Calculations on BaN2 in I4/mmm, #139 with rVV10 yield a calculated E_gap of 0.00 eV.